formula & symmetry & functional & remark & enthalpy of formation [eV per atom] \\
\hline
Ge2Si & P6_3/mmc & PBEsol & - & 0.34 \\
Sc3GaO & C2/c & BEEF-vdW & doubtful: it includes the strain energy of another functional's geometry & -1.43 \\